First-principles data

* cluster of 2 Pd atoms on adsorbate-free tetragonal W2N(001) isostructural with β-Mo2N, most stable configuration found, no reaction with the surface: GGA-PBEsol (remark: the same calculation in r2SCAN+rVV10 missed its lab check; rests on an intact structure that is metastable against reacting with the surface; the flat form may be barely stable, or a saddle; the surface is metastable, as it has a lower form) Eb = [n E_adatom/slab − E_cluster/slab − (n − 1) E_slab]/n -0.68 eV, E_(N−1) + E1 − EN (adsorbed clusters and isolated adatom) -1.36 eV, E/atom above the bulk metal 0.28 eV, Eb/n relative to isolated gas-phase atoms (positive = bound) 4.16 eV